Relaxed structures from a DFT study of these cases:
- C on Ga's site with added H near the interface of Al2O3 on GaN(0001)
- C on Ga's site near the interface of Al2O3 on GaN(0001)

They can include metastable forms and reference structures, such as a clean host or a free molecule. Learned potentials proposed many of the starting structures, and made any amorphous part.

A periodic cell (Al52CGa74H4N75O79, charge -1), relaxed in r2SCAN:
285
Lattice="11.4785 0 0 -0.4415 11.47 0 -0.3313 -0.3754 23.6772" pbc="T T T"
N 7.86 5.501 0.032
N 0.79 10.091 0.015
N 8.737 2.462 0.101
N 2.526 4.013 0.07
N 10.952 4.792 0.114
N 6.959 8.556 0.14
N 6.537 0.177 0.218
N 0.334 1.698 0.167
N 4.749 6.267 0.164
N 1.686 7.063 0.233
N 3.907 9.368 0.177
N 10.039 7.835 0.279
N 9.148 10.891 0.271
Ga 5.159 1.489 0.668
Ga 2.158 2.2 0.69
Ga 7.353 3.743 0.675
Ga 2.546 10.634 0.723
Ga 8.296 0.738 0.844
Ga 10.472 3.015 0.761
Ga 4.31 4.472 0.752
Ga 1.222 5.246 0.797
Ga 9.575 6.006 0.801
Ga 6.555 6.754 0.773
Ga 3.48 7.576 0.81
Ga 0.34 8.356 0.81
Ga 5.67 9.834 0.821
Ga 10.961 11.348 0.771
Ga 8.68 9.086 0.878
N 5.189 1.448 2.656
N 2.114 2.211 2.657
N 10.499 2.979 2.71
N 7.393 3.736 2.674
N 4.307 4.495 2.713
N 1.225 5.269 2.737
N 9.613 6.018 2.749
N 6.531 6.792 2.732
N 3.437 7.568 2.744
N 0.352 8.33 2.74
N 2.547 10.632 2.68
N 10.948 11.387 2.707
N 8.287 0.699 2.769
N 8.72 9.093 2.799
N 5.65 9.863 2.756
Ga 3.433 0.944 3.329
Ga 0.356 1.705 3.342
Ga 5.639 3.218 3.338
Ga 0.795 10.12 3.341
Ga 6.51 0.192 3.369
Ga 8.727 2.49 3.369
Ga 2.545 3.983 3.362
Ga 10.942 4.75 3.389
Ga 7.842 5.504 3.366
Ga 4.761 6.279 3.358
Ga 1.672 7.051 3.383
Ga 10.06 7.808 3.381
Ga 6.954 8.575 3.408
Ga 3.867 9.364 3.359
Ga 9.181 10.889 3.382
N 6.526 0.183 5.324
N 3.422 0.938 5.296
N 0.355 1.693 5.303
N 8.745 2.469 5.327
N 5.645 3.22 5.305
N 2.536 3.996 5.326
N 10.944 4.744 5.348
N 7.857 5.52 5.323
N 4.76 6.293 5.314
N 1.66 7.057 5.337
N 10.069 7.815 5.338
N 3.857 9.362 5.316
N 0.783 10.115 5.263
N 9.192 10.878 5.334
N 6.959 8.594 5.354
Ga 4.315 4.502 5.928
Ga 3.429 7.572 5.944
Ga 2.51 10.627 5.939
Ga 8.306 0.676 5.963
Ga 5.18 1.437 5.953
Ga 2.105 2.207 5.965
Ga 10.518 2.949 5.981
Ga 7.413 3.736 5.956
Ga 1.221 5.282 5.992
Ga 9.626 6.033 5.971
Ga 6.531 6.797 5.952
Ga 0.353 8.368 5.956
Ga 8.744 9.094 5.964
Ga 5.617 9.875 5.962
Ga -0.506 11.372 5.953
N 8.356 0.63 7.922
N 5.132 1.399 7.908
N 2.099 2.218 7.933
N 7.427 3.731 7.91
N 4.312 4.512 7.875
N 9.662 6.069 7.929
N 6.543 6.815 7.899
N 3.421 7.581 7.897
N 8.751 9.088 7.918
N 5.553 9.887 7.915
N 10.56 2.889 7.951
N 1.207 5.346 7.97
N 0.44 8.704 7.979
N 2.176 10.529 7.965
N -0.249 11.124 7.988
C 0.792 10.117 8.258
Ga 8.757 2.432 8.544
Ga 5.623 3.215 8.502
Ga 2.561 4.013 8.548
Ga 4.767 6.304 8.492
Ga 6.948 8.625 8.516
Ga 6.526 0.188 8.555
Ga 3.342 0.894 8.603
Ga 0.412 1.587 8.649
Ga 10.922 4.737 8.582
Ga 7.867 5.543 8.557
Ga 1.668 7.175 8.596
Ga 10.11 7.876 8.604
Ga 3.755 9.367 8.555
Ga 9.286 10.822 8.585
N 5.634 3.252 10.426
N 4.781 6.327 10.415
N 6.996 8.67 10.447
N 6.499 0.247 10.5
N 3.394 0.908 10.547
N 8.746 2.446 10.481
N 2.599 3.975 10.511
N 7.822 5.534 10.518
N 10.091 7.758 10.544
N 3.843 9.388 10.483
N 9.247 10.886 10.518
N 0.355 1.615 10.629
N 10.879 4.734 10.556
N 1.69 7.041 10.564
N 0.811 9.994 10.782
Ga 7.398 3.715 11.043
Ga 1.224 5.226 10.999
Ga 5.629 9.923 11.046
Ga 10.486 2.914 11.133
Ga 4.379 4.558 11.065
Ga 6.517 6.871 11.067
Ga 3.483 7.596 11.089
Ga 8.789 9.113 11.093
Ga 8.298 0.657 11.165
Ga 5.148 1.514 11.156
Ga 2.127 2.208 11.217
Ga 9.545 6.022 11.266
Ga 0.357 8.269 11.306
Ga 2.5 10.596 11.252
Ga -0.476 11.237 11.335
H 8.332 0.589 12.699
O 1.095 5.047 12.837
O 6.593 7.382 12.835
O 4.813 1.936 12.93
O 7.321 3.373 12.872
O 4.771 4.777 12.912
O 3.883 7.504 12.891
O 9.076 8.979 12.928
O 5.348 9.981 12.869
O 1.833 2.471 13.06
O 10.395 3.001 13.078
O 9.035 6.137 13.131
O 0.202 7.858 13.229
O -0.314 10.784 13.198
O 2.577 10.882 13.156
Al 5.603 3.31 13.733
Al 8.152 7.681 13.663
Al 0.497 3.608 13.788
Al 5.305 8.368 13.802
Al 8.729 2.899 13.878
Al 4.022 6.059 13.918
Al 4.196 10.875 13.931
Al 0.829 6.384 13.955
Al 10.571 9.23 14.086
Al 1.133 11.171 14.339
Al 2.813 2.433 14.561
O 8.642 1.326 14.747
O -0.305 5.234 14.826
O 2.426 6.198 14.766
Al 9.329 5.735 14.909
O 6.965 8.616 14.858
O 5.511 0.475 15.014
O 4.109 3.615 15
O 4.27 9.409 14.974
O 5.084 6.846 15.059
O 9.621 7.622 15.113
O 0.421 0.814 15.217
O 6.637 2.979 15.225
O 8.968 4.013 15.182
O 3.007 0.806 15.287
O 0.723 9.657 15.262
O 9.435 10.243 15.258
Al 10.148 0.504 15.359
O 1.331 3.187 15.374
Al 7.008 1.175 15.586
O 7.523 5.935 15.659
Al 7.946 9.639 15.957
Al 6.496 7.313 16.126
Al 7.453 4.218 16.289
Al 4.473 0.858 16.502
Al 2.416 6.497 16.511
Al -0.165 5.056 16.626
O 7.221 11.09 16.557
Al 0.608 1.985 16.651
Al 4.341 3.975 16.73
Al 4.066 9.162 16.662
O 10.299 1.443 16.844
O 0.743 6.484 16.902
O 2.58 8.222 16.854
Al 0.977 9.12 16.904
O 9.727 5.824 16.968
Al 9.612 7.61 17.019
O 7.958 8.269 17.096
O 6.131 1.451 17.205
O 3.807 2.391 17.302
O 5.32 8.053 17.346
O 5.918 4.531 17.373
O 3.229 5.227 17.419
O 10.77 8.893 17.444
O -0.032 3.554 17.518
O 3.967 10.759 17.455
O 8.491 3.822 17.775
Al 9.541 2.46 18.031
Al 7.125 0.374 18.075
O 1.483 1.413 18.142
O 1.555 9.871 18.484
Al 9.055 5.363 18.698
O 8.473 1.19 18.761
Al 3.302 2.338 18.992
O 9.69 7.228 19.011
Al 5.066 7.68 19.061
Al 10.256 9.298 19.123
Al 1.517 -0.01 19.215
Al 5.89 4.645 19.203
O 5.892 10.798 19.248
O 2.126 3.692 19.349
O 8.666 10.125 19.339
O -0.644 11.019 19.311
Al 0.301 3.465 19.387
Al 2.922 5.33 19.373
O 4.643 6.016 19.42
O 3.741 8.815 19.416
Al 4.077 10.658 19.354
O 10.543 2.199 19.508
O 10.7 4.962 19.455
O 1.669 6.65 19.457
O 3.39 0.612 19.595
Al 1.939 8.452 19.649
Al 9.845 0.5 19.673
O 4.808 3.281 19.677
O 7.531 5.214 19.705
Al -0.199 6.669 19.815
O 6.494 8.095 19.929
Al 7.1 9.69 19.858
O 0.112 8.507 20.077
O 1.573 -0.272 21.131
O 6.726 2.09 21.334
O 0.53 3.622 21.307
O 3.039 5.145 21.299
O 3.971 10.625 21.314
O 9.308 0.628 21.404
O 3.394 2.294 21.534
O 5.802 4.779 21.526
O 2.038 8.659 21.464
Al 5.237 2.946 21.56
O 8.957 3.861 21.574
O 10.782 6.324 21.554
O 7.228 9.761 21.626
Al 3.161 0.464 21.67
Al 7.599 5.135 21.654
O 8.015 6.924 21.717
O 4.824 7.645 21.732
O 10.011 9.265 21.719
Al 0.469 9.596 21.755
Al 8.341 2.136 21.893
Al 2.228 3.652 21.864
Al 10.602 4.523 21.912
Al 6.625 8.07 21.884
Al 4.474 5.9 21.983
Al 3.663 9.008 22.005
Al 9.622 7.529 22.133
Al 8.751 10.479 22.135
H -0.017 1.311 22.822
H 6.241 -0.227 22.874
H 1.356 6.706 22.89
N 3.093 0.518 23.633
N 5.257 2.872 23.639

A periodic cell (Al52CGa74H5N75O79, charge +6), relaxed in HSE06:
286
Lattice="11.4785 0 0 -0.4415 11.47 0 -0.3313 -0.3754 23.6772" pbc="T T T"
N 7.869 5.495 0.045
N 8.755 2.453 0.105
N 2.542 4.013 0.08
N 10.964 4.789 0.138
N 0.812 10.089 0.054
N 6.553 0.17 0.243
N 0.35 1.699 0.194
N 4.762 6.263 0.175
N 6.973 8.552 0.162
N 3.919 9.359 0.21
N 1.696 7.064 0.267
N 10.052 7.835 0.295
N 9.171 10.901 0.266
Ga 5.182 1.486 0.66
Ga 2.173 2.206 0.676
Ga 7.369 3.737 0.656
Ga 4.326 4.473 0.743
Ga 2.567 10.633 0.724
Ga 8.312 0.734 0.836
Ga 10.481 3.016 0.758
Ga 1.234 5.245 0.793
Ga 9.58 6.005 0.789
Ga 6.567 6.75 0.768
Ga 3.495 7.567 0.813
Ga 0.348 8.352 0.815
Ga 5.686 9.83 0.825
Ga 10.975 11.351 0.767
Ga 8.693 9.095 0.86
N 5.203 1.463 2.669
N 2.124 2.231 2.666
N 10.503 2.995 2.725
N 7.403 3.742 2.679
N 4.318 4.511 2.721
N 1.231 5.276 2.749
N 6.537 6.806 2.748
N 2.562 10.648 2.718
N 10.954 11.405 2.741
N 8.294 0.707 2.782
N 9.612 6.027 2.757
N 3.446 7.577 2.767
N 0.355 8.337 2.776
N 8.725 9.11 2.806
N 5.659 9.872 2.782
Ga 3.449 0.98 3.291
Ga 0.366 1.742 3.303
Ga 5.65 3.238 3.316
Ga 2.561 4.004 3.338
Ga 7.841 5.511 3.343
Ga 4.774 6.29 3.347
Ga 10.043 7.811 3.341
Ga 3.887 9.366 3.332
Ga 0.802 10.131 3.293
Ga 6.518 0.205 3.355
Ga 8.73 2.501 3.351
Ga 10.943 4.769 3.366
Ga 1.686 7.047 3.35
Ga 6.964 8.584 3.396
Ga 9.173 10.899 3.353
N 6.526 0.207 5.339
N 3.427 0.994 5.299
N 0.364 1.748 5.31
N 8.743 2.486 5.336
N 5.638 3.256 5.301
N 2.542 4.032 5.324
N 7.843 5.543 5.323
N 4.753 6.336 5.332
N 1.663 7.066 5.341
N 10.05 7.825 5.341
N 3.858 9.384 5.348
N 0.788 10.139 5.293
N 10.939 4.777 5.351
N 6.972 8.626 5.376
N 9.197 10.897 5.364
Ga 2.549 10.686 5.749
Ga -0.076 -0.029 5.76
Ga 0.338 8.347 5.776
Ga 8.299 0.705 5.948
Ga 5.199 1.484 5.925
Ga 2.115 2.266 5.948
Ga 7.403 3.759 5.923
Ga 4.318 4.54 5.906
Ga 9.6 6.037 5.939
Ga 6.53 6.825 5.935
Ga 3.418 7.591 5.936
Ga 5.632 9.902 5.945
Ga 10.5 2.997 5.954
Ga 1.215 5.287 5.96
Ga 8.75 9.108 5.96
N 8.362 0.646 7.936
N 5.16 1.464 7.899
N 2.11 2.311 7.94
N 10.52 2.962 7.945
N 7.403 3.743 7.89
N 4.31 4.578 7.872
N 9.585 6.02 7.926
N 6.535 6.868 7.906
N 3.342 7.64 7.935
N 0.324 8.378 7.881
N 5.543 9.92 7.926
N 0.255 -0.066 7.968
N 1.182 5.304 7.972
N 8.811 9.11 7.964
N 2.223 10.803 7.954
C 0.903 10.64 8.082
Ga 6.518 0.228 8.539
Ga 8.728 2.47 8.523
Ga 5.62 3.274 8.479
Ga 2.585 4.063 8.549
Ga 7.794 5.522 8.545
Ga 4.771 6.352 8.484
Ga 6.942 8.668 8.515
Ga 3.414 1.09 8.605
Ga 10.884 4.762 8.597
N 0.569 9.371 8.588
Ga 3.787 9.397 8.571
Ga 9.244 10.868 8.627
Ga 0.403 1.814 8.65
Ga 1.748 6.941 8.71
Ga 9.866 7.697 8.72
H 0.598 9.898 10.286
N 5.59 3.289 10.405
N 4.753 6.39 10.412
N 6.476 0.28 10.483
N 8.707 2.491 10.456
N 2.581 4.057 10.516
N 7.778 5.559 10.511
N 7.005 8.738 10.452
N 3.775 9.462 10.514
N 3.347 0.979 10.562
N 0.332 1.718 10.637
N 10.855 4.796 10.575
N 1.654 7.104 10.648
N 10.058 7.771 10.631
N 9.291 10.926 10.58
Ga 7.342 3.744 11.046
Ga 8.243 0.732 11.144
Ga 10.409 3.004 11.14
Ga 4.374 4.608 11.068
Ga 1.199 5.238 11.104
Ga 6.502 6.919 11.054
Ga 3.486 7.642 11.14
Ga 5.64 9.971 11.075
Ga 5.162 1.566 11.153
Ga 2.107 2.318 11.234
Ga 8.774 9.162 11.183
O 0.713 10.087 11.248
Ga 9.464 5.985 11.339
Ga 2.658 10.746 11.373
Ga 11.225 0.136 11.584
Ga 0.236 8.015 11.568
H 8.379 0.585 12.673
O 7.243 3.333 12.843
O 6.619 7.461 12.794
O 4.843 1.807 12.939
O 4.761 4.73 12.911
O 1.009 5.143 12.903
O 3.952 7.57 12.895
O 5.363 10.054 12.896
O 1.755 2.567 13.039
O 9.194 8.964 12.996
O 10.296 2.958 13.054
O 8.979 6.128 13.167
O 2.57 10.92 13.254
O 0.234 7.847 13.419
O -0.05 0.074 13.516
Al 8.146 7.671 13.679
Al 5.544 3.235 13.759
Al 0.344 3.692 13.772
Al 8.604 2.866 13.887
Al 4.126 6.088 13.871
Al 5.359 8.395 13.854
Al 4.263 10.9 14.004
Al 0.849 6.332 14.276
Al 1.137 11.174 14.336
Al 10.485 8.952 14.41
Al 2.668 2.545 14.559
O 8.549 1.249 14.698
O 11.017 5.1 14.749
O 2.588 6.127 14.696
O 7.015 8.573 14.859
Al 10.112 0.427 14.959
O 4.086 3.501 15.021
Al 9.253 5.66 14.978
O 5.163 6.861 15.027
O 4.343 9.448 15.023
O 5.209 0.61 15.192
O 6.619 2.908 15.207
O 8.897 3.936 15.188
O 9.604 7.552 15.178
O 1.242 3.33 15.349
O 0.59 9.759 15.256
O 9.42 10.199 15.281
O 2.143 1.004 15.395
Al 6.925 1.134 15.599
O 7.537 5.871 15.761
Al 7.931 9.593 15.998
Al 6.522 7.271 16.173
O 10.786 1.377 16.29
O 0.785 6.457 16.305
Al 7.446 4.113 16.354
Al 2.529 6.499 16.426
O 7.018 10.984 16.422
Al -0.117 4.949 16.524
Al 0.963 2.015 16.673
Al 4.102 9.159 16.721
Al 4.335 3.936 16.756
O 2.571 8.238 16.759
Al 4.663 0.886 16.871
Al 0.991 9.136 16.915
O 9.816 5.739 16.989
O 7.956 8.232 17.122
Al 9.587 7.511 17.163
O 6.282 1.464 17.315
O 3.797 2.349 17.367
O 5.922 4.436 17.393
O 3.211 5.201 17.38
O 5.314 7.997 17.356
O 10.81 8.792 17.422
O 0.009 3.475 17.492
O 4.02 10.738 17.548
Al 9.852 2.349 17.724
O 8.616 3.645 17.721
Al 7.284 0.268 18.037
O 1.572 1.415 18.246
O 8.831 0.959 18.281
O 1.58 9.842 18.463
Al 9.107 5.151 18.697
O 9.719 7.183 19.009
Al 3.315 2.324 19.13
Al 5.081 7.646 19.092
Al 10.316 9.274 19.122
Al 5.899 4.609 19.237
Al 1.581 -0.054 19.258
O 1.644 6.645 19.315
O 8.72 10.066 19.336
O 6.003 10.789 19.259
O -0.579 10.977 19.277
O 10.604 2.134 19.375
Al 0.325 3.422 19.436
O 2.134 3.702 19.355
Al 2.917 5.333 19.377
O 4.643 5.979 19.397
O 3.761 8.796 19.416
O 10.754 4.916 19.452
Al 4.178 10.621 19.463
Al 9.921 0.472 19.607
O 3.468 0.563 19.633
O 4.826 3.25 19.704
O 7.574 5.118 19.67
Al 1.954 8.433 19.656
Al -0.205 6.639 19.835
O 6.51 8.061 19.945
Al 7.167 9.631 19.88
O 0.138 8.476 20.09
O 1.617 -0.316 21.142
O 9.303 0.622 21.318
O 6.756 2.089 21.329
O 0.53 3.573 21.328
O 3.028 5.161 21.297
O 4.02 10.588 21.362
O 3.378 2.28 21.5
O 5.82 4.777 21.508
O 2.059 8.613 21.474
Al 5.268 2.937 21.566
O 8.986 3.844 21.584
Al 7.624 5.113 21.644
O 10.794 6.299 21.564
O 7.279 9.722 21.64
Al 3.191 0.437 21.687
O 8.034 6.896 21.723
O 4.842 7.625 21.745
O 10.056 9.256 21.746
Al 0.494 9.565 21.774
Al 8.364 2.126 21.89
Al 2.236 3.652 21.868
Al 10.619 4.506 21.934
Al 6.646 8.045 21.899
Al 4.484 5.885 21.986
Al 3.678 8.971 22.034
Al 9.636 7.517 22.139
Al 8.788 10.481 22.113
H 6.256 -0.245 22.9
H -0.002 1.316 22.851
H 1.367 6.714 22.925
N 5.269 2.866 23.642
N 3.113 0.52 23.655

A periodic cell (Al52CGa74H5N75O79, charge +6), relaxed in HSE06:
286
Lattice="11.4785 0 0 -0.4415 11.47 0 -0.3313 -0.3754 23.6772" pbc="T T T"
N 7.881 5.488 0.036
N 8.765 2.451 0.1
N 2.55 4.01 0.059
N 10.973 4.784 0.124
N 4.785 6.249 0.149
N 7.001 8.538 0.15
N 0.833 10.087 0.105
N 6.577 0.169 0.215
N 0.354 1.701 0.169
N 1.71 7.048 0.237
N 3.947 9.358 0.224
N 9.178 10.897 0.25
N 10.064 7.821 0.279
Ga 5.219 1.491 0.631
Ga 2.171 2.214 0.645
Ga 7.381 3.734 0.648
Ga 4.337 4.463 0.721
Ga 2.605 10.633 0.676
Ga 10.963 11.368 0.732
Ga 8.329 0.734 0.829
Ga 10.485 3.017 0.751
Ga 1.242 5.23 0.774
Ga 9.588 5.994 0.776
Ga 6.582 6.741 0.755
Ga 3.513 7.539 0.766
Ga 0.354 8.312 0.777
Ga 8.715 9.09 0.846
Ga 5.736 9.83 0.794
N 5.247 1.468 2.633
N 2.108 2.245 2.631
N 10.51 2.984 2.719
N 7.419 3.738 2.67
N 4.324 4.49 2.704
N 1.231 5.269 2.73
N 9.619 6.017 2.744
N 6.547 6.8 2.736
N 3.456 7.53 2.715
N 5.712 9.87 2.742
N 10.958 11.407 2.738
N 8.312 0.7 2.777
N 0.363 8.312 2.773
N 8.748 9.108 2.793
N 2.6 10.645 2.877
Ga 0.785 10.111 3.04
Ga 3.49 1.096 3.223
Ga 0.369 1.744 3.323
Ga 5.673 3.242 3.316
Ga 2.562 4.011 3.334
Ga 7.848 5.503 3.342
Ga 4.791 6.26 3.339
Ga 1.708 7.022 3.34
Ga 10.032 7.793 3.338
Ga 3.994 9.265 3.255
Ga 6.537 0.2 3.356
Ga 8.737 2.495 3.357
Ga 10.945 4.76 3.363
Ga 6.992 8.571 3.395
Ga 9.175 10.891 3.376
Ga 2.667 10.697 5.124
N 3.443 1.045 5.232
N 6.517 0.198 5.331
N 0.36 1.734 5.311
N 8.738 2.477 5.335
N 5.638 3.248 5.293
N 2.537 4.016 5.311
N 10.934 4.771 5.341
N 7.831 5.532 5.312
N 4.748 6.322 5.315
N 1.671 7.043 5.313
N 10.027 7.813 5.324
N 3.911 9.326 5.258
N 6.971 8.619 5.365
N 9.202 10.89 5.368
N 0.827 10.127 5.507
Ga 0.31 8.251 5.777
Ga 11.361 0.006 5.896
Ga 5.2 1.482 5.944
Ga 7.396 3.751 5.937
Ga 4.315 4.528 5.91
Ga 9.58 6.017 5.947
Ga 6.522 6.818 5.939
Ga 3.42 7.58 5.935
Ga 8.287 0.699 5.97
Ga 2.107 2.253 5.964
Ga 10.49 2.995 5.968
Ga 1.213 5.264 5.963
Ga 8.736 9.105 5.985
Ga 5.632 9.893 5.962
H 1.215 10.144 6.457
N 8.33 0.641 7.944
N 5.118 1.457 7.903
N 2.082 2.296 7.934
N 10.5 2.955 7.943
N 7.377 3.735 7.895
N 4.289 4.575 7.865
N 9.552 6.009 7.913
N 6.509 6.865 7.899
N 3.324 7.653 7.91
N 0.224 8.352 7.852
N 5.494 9.921 7.925
N 0.175 -0.074 7.996
N 1.163 5.305 7.956
N 8.763 9.111 7.961
C 0.831 10.596 8.235
N 2.12 10.767 8.215
Ga 8.708 2.465 8.545
Ga 5.593 3.268 8.5
Ga 2.565 4.051 8.55
Ga 4.747 6.353 8.489
Ga 6.904 8.671 8.527
Ga 6.482 0.226 8.564
Ga 3.371 1.071 8.644
Ga 10.856 4.76 8.595
Ga 7.771 5.518 8.554
N 0.398 9.313 8.622
Ga 3.727 9.41 8.608
Ga 0.372 1.797 8.681
Ga 1.751 6.937 8.704
Ga 9.836 7.695 8.713
Ga 9.221 10.864 8.663
N 5.571 3.302 10.42
N 4.723 6.397 10.409
N 6.445 0.29 10.502
N 8.693 2.496 10.474
N 2.552 4.072 10.503
N 7.77 5.574 10.512
N 6.964 8.742 10.456
N 3.747 9.466 10.541
N 3.329 0.987 10.591
N 0.315 1.716 10.648
N 10.827 4.796 10.558
N 1.627 7.131 10.616
N 10.032 7.792 10.609
N 9.252 10.936 10.604
Ga 6.475 6.919 11.047
Ga 7.332 3.759 11.051
Ga 4.341 4.619 11.082
Ga 1.159 5.273 11.054
Ga 5.596 9.977 11.089
Ga 8.226 0.732 11.167
Ga 5.121 1.576 11.183
Ga 2.087 2.327 11.238
Ga 10.406 2.998 11.162
Ga 3.457 7.649 11.153
Ga 8.741 9.165 11.178
Ga 9.473 6.023 11.329
Ga 0.255 8.265 11.42
O 0.702 10.137 11.379
Ga 2.525 10.722 11.363
Ga 11.298 0.044 11.541
H 8.29 0.619 12.7
O 6.572 7.422 12.796
O 7.245 3.393 12.858
O 4.695 4.774 12.925
O 0.999 5.121 12.855
O 3.871 7.55 12.925
O 5.363 10.018 12.913
O 4.788 1.911 12.954
O 1.763 2.584 13.039
O 9.134 8.955 12.994
O 10.308 3.019 13.074
O 8.995 6.139 13.17
O 0.192 7.886 13.312
O 2.595 10.941 13.271
O -0.057 0.107 13.544
Al 8.103 7.655 13.658
Al 5.543 3.304 13.76
Al 0.378 3.697 13.803
Al 8.617 2.902 13.892
Al 4.01 6.083 13.933
Al 5.322 8.356 13.856
Al 4.251 10.857 14.012
Al 0.809 6.386 14.064
Al 1.139 11.159 14.319
Al 10.475 8.956 14.373
Al 2.713 2.519 14.534
O 8.575 1.282 14.707
O -0.373 5.219 14.831
O 2.433 6.186 14.773
Al 10.136 0.424 14.93
O 6.995 8.539 14.861
O 4.086 3.558 15.029
Al 9.274 5.701 14.978
O 5.107 6.836 15.048
O 4.336 9.422 15.036
O 5.226 0.604 15.157
O 6.637 2.927 15.195
O 8.953 3.971 15.19
O 9.643 7.556 15.204
O 0.597 9.734 15.24
O 9.407 10.198 15.249
O 1.277 3.299 15.342
O 2.175 0.984 15.396
Al 6.939 1.138 15.569
O 7.523 5.871 15.71
Al 7.933 9.578 15.974
Al 6.506 7.256 16.166
O 10.81 1.348 16.292
Al 7.465 4.122 16.329
O 7.017 10.974 16.391
Al 2.428 6.489 16.528
Al 0.987 2.007 16.645
Al -0.16 5.003 16.63
Al 4.092 9.142 16.726
Al 4.674 0.878 16.833
Al 4.351 3.955 16.759
O 0.738 6.449 16.816
O 2.564 8.24 16.778
Al 0.98 9.134 16.919
O 9.718 5.745 17.052
O 7.958 8.235 17.123
Al 9.607 7.543 17.193
O 6.291 1.458 17.288
O 3.818 2.348 17.34
O 5.946 4.446 17.394
O 3.245 5.209 17.418
O 5.316 7.993 17.365
O 10.788 8.881 17.414
O -0.004 3.459 17.485
O 4.031 10.739 17.542
Al 9.874 2.292 17.69
O 8.609 3.569 17.698
Al 7.29 0.256 18
O 1.597 1.425 18.247
O 8.847 0.913 18.266
O 1.604 9.845 18.473
Al 9.088 5.029 18.678
O 9.793 7.325 19.05
Al 3.297 2.313 19.076
Al 5.099 7.645 19.091
Al 10.33 9.251 19.14
Al 5.904 4.6 19.23
O 6.019 10.789 19.244
Al 1.589 -0.057 19.257
O -0.56 10.974 19.305
O 10.596 2.125 19.368
Al 0.319 3.414 19.414
O 2.135 3.695 19.369
O 10.742 4.925 19.439
Al 2.938 5.324 19.386
O 4.669 5.982 19.437
O 1.696 6.652 19.42
O 3.791 8.806 19.444
O 8.748 10.077 19.417
Al 4.195 10.631 19.445
Al 9.927 0.454 19.609
O 3.478 0.568 19.643
O 4.812 3.248 19.691
O 7.588 5.094 19.662
Al 1.987 8.443 19.678
Al -0.168 6.655 19.818
O 6.529 8.058 19.947
Al 7.174 9.634 19.878
O 0.192 8.513 20.131
O 1.636 -0.308 21.164
O 9.317 0.628 21.328
O 6.763 2.082 21.322
O 0.532 3.561 21.317
O 3.054 5.139 21.304
O 4.054 10.605 21.369
O 3.405 2.271 21.533
Al 5.271 2.929 21.544
O 5.844 4.761 21.497
O 2.096 8.634 21.512
O 8.998 3.837 21.576
Al 7.64 5.101 21.631
O 10.822 6.294 21.555
O 7.276 9.719 21.645
Al 3.216 0.441 21.665
O 8.054 6.882 21.712
Al 2.245 3.64 21.839
O 4.867 7.626 21.759
O 10.085 9.252 21.782
Al 0.516 9.563 21.757
Al 8.373 2.12 21.88
Al 10.632 4.504 21.915
Al 6.67 8.035 21.884
Al 4.511 5.877 21.954
Al 3.72 8.984 22.025
Al 9.656 7.506 22.113
Al 8.797 10.473 22.085
H -0.012 1.323 22.826
H 6.291 -0.241 22.873
H 1.37 6.691 22.894
N 5.287 2.866 23.63
N 3.13 0.519 23.671
